First-principles data

A C atom (in C4H12NSi; bonded to 3 H and C; one of 2 alike) of the adsorbed product of the step O-H* + SiH2(NEt2)2 → O-SiH2(NEt2)* + HNEt2 on Ge(100)-(2×1), with one OH and one H on each dimer, and every OH on the same side of the row (coverage 0.78 per nm²) was studied in r2SCAN on r2SCAN+rVV10 geometries (remark: the product may have lower forms), where its atoms-in-molecules (AIM) charge on C in the ground state equals 0.00 e, its q_Bader(C) with the core hole (hole charge included) equals -1.09 e, its number of electrons gained by the adsorbate on core-hole formation from Bader analysis, which overestimates the charge transfer equals 0.07 and its highest minus lowest initial-state C 1s core-level shift (CLS) among like atoms equals 0.13 eV.

Ag_{Ga} in gallium phosphide (charge -2, atom: P with 3 Ga at 2.30 to 2.31 Å and 1 Ag at 2.43 Å, 2.4 Å from the defect) was studied in r2SCAN ΔSCF (remark: such values missed their lab check, which had only other elements; one k-point can split like atoms by about 0.3 eV), where its change in phosphorus 2p binding energy from its perfect-crystal value equals -1.14 eV, its initial-state P 2p binding-energy shift with respect to the pristine crystal equals -1.17 eV and its screening contribution to the P 2p binding-energy shift with respect to the pristine crystal equals 0.03 eV.

Within r2SCAN, an extra iridium atom in amorphous SiO2 with an OH content of one group per six Si atoms (charge state +1, ground-state site in each structural model, averaged over models) (remark: this method missed its lab check; the glass is a bond-switching model) is found to have a d_min(Ir–X), X = any neighbouring atom of 1.54 angstrom.

the elementary step *N2H4 → 2 *NH2 on Ru(0001) in the presence of 2.0 preadsorbed CH2CHCHCH2 species per nm² (A = 1.02 nm²) was studied in harmonic transition-state theory on optB88-vdW//rev-vdW-DF2 (remark: the same calculation in rev-vdW-DF2 missed its lab check on clean surfaces' barriers), where its log10 of the forward rate coefficient in s⁻¹ at 200 °C equals 10.3, its log10 of the forward rate coefficient in s⁻¹ at 300 °C equals 10.8, its log10 of the forward rate coefficient in s⁻¹ at 400 °C equals 11.1 and its log10 of the reverse rate constant in s⁻¹ at 300 °C, per site at unit coverages equals -6.8.